Calculated properties

Compound; Symmetry; System; Functional; Remark; net spin magnetisation per cell [μ_B]; Largest atomic spin magnetic moment [μ_B]
Fe4Bi2SO8; Pm; middle dopant pair; r²SCAN+rVV10; not the ground state; 40; 4.075